compound	system	functional	result
first intermediate in the aqueous cleavage of the Si-O bond of Si(OH)3-OSi(CH3)3 (a cluster model of a silylated oxide or low-k film) by H3PO4	3 further explicit waters, etchant at 1 mol/L, associative path; at this point: adduct	ωB97M-V/SMD//B3LYP-D4	Wiberg bond index of the Si–O bond to the leaving group 0.71; intrinsic atomic orbital (IAO) charge on the Si center 1.88 e; leaving O atom charge (IAO) -1.01 e
the second intermediate in the aqueous cleavage of the Si-O bond of Si(OH)2-O in the ring Si(OH)2O(SiH2O)2 (a cluster model of strained SiO2) by H3PO4 with H3O⁺	3 further explicit waters, etchant at 1 mol/L, its parts already together, associative path; at this point: adduct	ωB97M-V/SMD//B3LYP-D4	Wiberg bond index of the Si–O bond to the leaving group 0.59; intrinsic atomic orbital (IAO) charge on the Si center 1.89 e; leaving O atom charge (IAO) -1.01 e
fourth intermediate in the aqueous cleavage of the Si-O bond of Si(OSiH3)2F-OSiH3 (a cluster model of SiO2) by water	3 further explicit waters, in pure water, associative path; at this point: adduct	ωB97M-V/SMD//B3LYP-D4	Wiberg bond index of the Si–O bond to the leaving group 0.35; intrinsic atomic orbital (IAO) charge on the Si center 1.93 e; leaving O atom charge (IAO) -0.85 e
intermediate, Si-O cleavage in Si(OH)2F-OSiH3 by H2O (aq), cluster model of SiO2	no further explicit waters, etchant at 1 mol/L, associative path; at this point: adduct	ωB97M-V/SMD//B3LYP-D4	Wiberg bond index of the Si–O bond to the leaving group 0.69; intrinsic atomic orbital (IAO) charge on the Si center 1.94 e; leaving O atom charge (IAO) -1.03 e
second saddle point along the reaction path for Si–O bond rupture by HF in water-solvated Si(OH)2F-OSi(OH)3 (cluster model for SiO2)	4 further explicit waters, etchant at 1 mol/L, associative path; at this point: H transfer	ωB97M-V/SMD//B3LYP-D4	Wiberg bond index of the Si–O bond to the leaving group 0.45; intrinsic atomic orbital (IAO) charge on the Si center 1.97 e; leaving O atom charge (IAO) -0.94 e
the second transition state in the aqueous cleavage of the Si-O bond of Si(OH)3-OSi(CH3)3 (a cluster model of a silylated oxide or low-k film) by water	3 further explicit waters, in pure water, associative path; at this point: H transfer	ωB97M-V/SMD//B3LYP-D4	Wiberg bond index of the Si–O bond to the leaving group 0.48; intrinsic atomic orbital (IAO) charge on the Si center 1.86 e; leaving O atom charge (IAO) -0.92 e
second transition state in the aqueous cleavage of the Si-O bond of Si(OH)2F-OH by H2PO4⁻	3 further explicit waters, etchant at 1 mol/L, associative path; at this point: Si-O breaks and H transfer	ωB97M-V/SMD//B3LYP-D4	Wiberg bond index of the Si–O bond to the leaving group 0.46; intrinsic atomic orbital (IAO) charge on the Si center 1.93 e; leaving O atom charge (IAO) -0.80 e
the first transition state in the aqueous cleavage of the Si-O bond of SiF3-OTi(OH)3 (a cluster model of a silicate of Ti) by HF with H3O⁺	3 further explicit waters, etchant at 1 mol/L, its parts already together, associative path; at this point: Si-F forms and 2 H transfers	ωB97M-V/SMD//B3LYP-D4	Wiberg bond index of the Si–O bond to the leaving group 0.79; intrinsic atomic orbital (IAO) charge on the Si center 2.07 e; leaving O atom charge (IAO) -0.87 e; Wiberg bond index (WBI) for the incipient Si–F bond 0.20
second transition state in the aqueous cleavage of the Si-O bond of SiF3-OAl(OH)2(H2O) (a cluster model of a silicate of Al) by water	3 further explicit waters, in pure water, associative path; at this point: H transfer	ωB97M-V/SMD//B3LYP-D4	Wiberg bond index of the Si–O bond to the leaving group 0.63; intrinsic atomic orbital (IAO) charge on the Si center 2.01 e; leaving O atom charge (IAO) -0.96 e
first intermediate for Si-O bond breaking with aqueous OH⁻ as the etching species (SiO2 represented by the SiF3-OSi(OH)3 cluster)	4 further explicit waters, etchant at 1 mol/L, associative path; at this point: adduct	ωB97M-V/SMD//B3LYP-D4	Wiberg bond index of the Si–O bond to the leaving group 0.73; intrinsic atomic orbital (IAO) charge on the Si center 2.04 e; leaving O atom charge (IAO) -1.03 e
first intermediate in the aqueous cleavage of the Si-O bond of Si(OH)F2-OH by water (helped by H3PO4)	3 further explicit waters, etchant at 1 mol/L, associative path; at this point: adduct	ωB97M-V/SMD//B3LYP-D4	Wiberg bond index of the Si–O bond to the leaving group 0.71; intrinsic atomic orbital (IAO) charge on the Si center 1.99 e; leaving O atom charge (IAO) -0.88 e
intermediate in the aqueous cleavage of the Si-O bond of Si(CH3)(OH)2-OSiH3 (a cluster model of a low-k organosilicate) by F⁻	no further explicit waters, etchant at 1 mol/L, associative path; at this point: adduct	ωB97M-V/SMD//B3LYP-D4	Wiberg bond index of the Si–O bond to the leaving group 0.54; intrinsic atomic orbital (IAO) charge on the Si center 1.81 e; leaving O atom charge (IAO) -1.06 e; Si–F Wiberg index for the newly created bond 0.41
the second transition state in the aqueous cleavage of the Si-O bond of Si(CF3)(OH)2-OSiH3 (a cluster model of a low-k film or a silane's monolayer) by H3PO4	3 further explicit waters, etchant at 1 mol/L, associative path; at this point: H transfer	ωB97M-V/SMD//B3LYP-D4	Wiberg bond index of the Si–O bond to the leaving group 0.45; intrinsic atomic orbital (IAO) charge on the Si center 1.74 e; leaving O atom charge (IAO) -0.91 e
second transition structure along the aqueous pathway for H3PO4-facilitated Si–O scission by water in SiO2 modeled as a SiF3-OSi(OH)F2 cluster	3 further explicit waters, etchant at 1 mol/L, associative path; at this point: H transfer	ωB97M-V/SMD//B3LYP-D4	Wiberg bond index of the Si–O bond to the leaving group 0.64; intrinsic atomic orbital (IAO) charge on the Si center 2.04 e; leaving O atom charge (IAO) -1.02 e